Simulation summary

| Formula | System | Functional | Remark | Result |
|---|---|---|---|---|
| Si(001) 2×1 surface without co-adsorbates | reaction SiH2Cl* → SiHCl* + H* (decomposition of an adsorbed fragment; the group's H moves to a surface Si atom that is bonded to its site, and its Si atom bonds to a surface Si atom that is bonded to its site) at neighbouring atoms of two dimers in one row (Si-SiH2Cl and Si-Cl), 2.36 nm² simulation cell | rev-vdW-DF2//r²SCAN+rVV10 | r2SCAN+rVV10 missed its lab check on barriers; a bare dimer is flat rather than buckled in some state | energy barrier 0.47 eV; reverse barrier 0.57 eV |
| SiO2(101) surface (α-cristobalite) bearing 4.9 OH/nm² as single silanols | reaction O-Mg(C5H5)* + H2O + H2O → O-Mg(OH)* + CpH + H2O (co-reactant's ligand exchange; following O-H* + MgCp2 → O-Mg(C5H5)* + CpH; the grafted Mg is bonded to one O and one OH of the surface), 1.63 nm² simulation cell | r²SCAN+rVV10 | this method missed its lab check on barriers | surface reaction barrier from the adsorbed reactant, E_act 1.16 eV; ETS relative to separated reactants -0.88 eV; barrier for the back reaction of the adsorbed products 0.82 eV; ΔE‡_overall, largest rise from any state to a subsequent one, desorption step included 1.96 eV |